Formula	Symmetry	Theory	DOS at E$_{F}$ [per eV per atom]
Cs7Au4At	Cm	r²SCAN	0.72
Fe1 Ge3 Zr1	Pbcm	r²SCAN	0.26
Zr$_{2}$InGa$_{2}$	P4/mbm	r²SCAN	0.33
TiMnP	Pnma	r²SCAN	0.21
Ca2Ir3Al	P63/mmc	r²SCAN	0.54
TmPtAl	Pnma	r²SCAN	0.39
Hf$_{4}$Ru$_{3}$Pd	Pmmm	r²SCAN	0.63
Ni2Pd9Cu	P4/mmm	r²SCAN	0.97
MgPd	P4/mmm	r²SCAN	0.34
NiSbSe$_{4}$	P2/m	r2SCAN+rVV10	0.33
Pd$_{14}$CuAs	Amm2	r²SCAN	1.16
Ba5Ga2As	I4/mcm	r²SCAN	0.45
NdAg2Ge2	I4/mmm	r²SCAN	0.21
Sr$_{3}$Ca$_{2}$Mg	Cmmm	r²SCAN	1.20
ScZrPt$_{2}$	Cmcm	r²SCAN	0.53
Ti$_{3}$Nb$_{2}$Ir	Cmmm	r²SCAN	1.03